First-principles data

## Si (silicon) (Fd-3m, no. 227), struck Si lattice atom, bonded to 4 Si, 144-atom cell at 0 K, kicked along [1 -0.62 0.12], 43° from pointing at a bonded neighbour, on a line that passes 1.0 Å from the Si atom 3.7 Å ahead, one trajectory after a recoil of 17.2 eV
r2SCAN molecular dynamics results
time to peak potential energy: 82.9 fs
PKA displacement at the potential energy maximum: 3.66 Å
d_min(Si–Si) reached in the cell: 1.85 Å